Calculated properties

We ran r2SCAN on Sr<sub>3</sub>W<sub>2</sub>O<sub>9</sub> (R-3c) and found that its hole mass (in the ab plane) is 3.1 m_e and its hole mass (along c) is 2.8 m_e.